Crystal & Symmetry & Method & Result \\
\hline
rhombohedral WNb$_{3}$Zr$_{2}$ & R-3m, No. 166 & r²SCAN & N(E$_{F}$) including spin-orbit coupling 1.52 per eV per atom; E$_{coh}$ (SOC) 6.28 eV per atom \\
tetragonal PtLi$_{2}$P$_{2}$ & P4/mbm, No. 127 & r²SCAN & N(E$_{F}$) including spin-orbit coupling 0.25 per eV per atom; E$_{coh}$ (SOC) 3.81 eV per atom \\
hexagonal Co$_{4}$UB & P6/mmm, No. 191 & r²SCAN & N(E$_{F}$) including spin-orbit coupling 1.04 per eV per atom \\
hexagonal Sc$_{6}$SiBi$_{2}$ & P-62m, No. 189 & r²SCAN & N(E$_{F}$) including spin-orbit coupling 0.77 per eV per atom \\
VPdPt2 & I4/mmm & r²SCAN & N(E$_{F}$) including spin-orbit coupling 0.73 per eV per atom \\
tetragonal Ga$_{3}$Pt$_{4}$ScBa$_{2}$ & P-4m2, No. 115 & r²SCAN & N(E$_{F}$) including spin-orbit coupling 0.60 per eV per atom \\
tetragonal Zn$_{5}$NbHf$_{4}$ & P4/mmm, No. 123 & r²SCAN & N(E$_{F}$) including spin-orbit coupling 0.21 per eV per atom; E$_{coh}$ (SOC) 3.96 eV per atom \\
orthorhombic URhKSe$_{3}$ & Cmcm, No. 63 & r²SCAN+rVV10 & N(E$_{F}$) including spin-orbit coupling 0.42 per eV per atom \\